Crystal, Space group, Case, Theory, Remark, Result
BiTeI, -, "2D sheet, +1% in-plane biaxial strain", PBEsol, doubtful, ionization potential (IP) 5.93 eV
YGaAs2, P3m1, at 4 GPa, PBE, -, theoretical min. direct gap 0.715 eV